- Si(100)-(2×1), with one Cl on each dimer atom, etch step (*Si)2(*SiCl)SiCl + H2O(g) → (*Si)2(*SiCl)Si(OH) + HCl(g) (H2O replacing Cl), 1.18 nm² cell: HSE06-D3(BJ)//r2SCAN+rVV10 (remark: not checked against measurements) adsorption energy of the pre-reaction complex (negative if exothermic) -0.31 eV, energy of the separated products relative to the separated reactants 0.24 eV, E(adsorbed products) − E(separated reactants) 0.23 eV, desorption energy of the gas-phase product 0.02 eV
- α-cristobalite SiO2(101) with 4.9 single silanols per nm², etch step (*CH2)SiF2(CH3) + HCl(g) → *CH3 + SiClF2(CH3)(g) (HCl breaking the last Si-C back bond), 1.63 nm² cell: RPBE//r2SCAN+rVV10 (remark: not checked against measurements) adsorption energy of the pre-reaction complex (negative if exothermic) -0.09 eV, energy of the separated products relative to the separated reactants -0.99 eV, E(adsorbed products) − E(separated reactants) -0.82 eV, desorption energy of the gas-phase product -0.17 eV